First-principles data

HSE12s predicts that trigonal Mo2CrTaN4 (space group P-3m1, no. 164) has a bulk modulus of 356 GPa. SevenNet-l3i5 (machine-learned potential) gives BaLaTi2C5 (space group P4/mmm) a bulk modulus of 148 GPa. BEEF-vdW gives tetragonal NaHSe (space group P4/nmm, no. 129) (remark: doubtful: it relaxed to a cell whose proportions differ from the given one's by over 8%) a bulk modulus of 8 GPa. PET-OMat-S (machine-learned potential) gives monoclinic SrFeRhAs2 (space group C2, no. 5) a bulk modulus of 70 GPa. PBEsol predicts that rhombohedral ScGaMgO4 (space group R3m, no. 160) has a bulk modulus of 167 GPa. GFN1-xTB (tight binding) predicts that monoclinic WTiS4 (space group Cm, no. 8) (remark: doubtful: it relaxed to a cell whose proportions differ from the given one's by over 8%) has a bulk modulus of 51 GPa. PET-OMAD-S (machine-learned potential) predicts that Cd2Sn2STe3 (space group P4/mmm) has a bulk modulus of 50 GPa. PET-OMat-S (machine-learned potential) gives CrMg2AuN (space group P4/mmm) (remark: not the ground state) a bulk modulus of 85 GPa.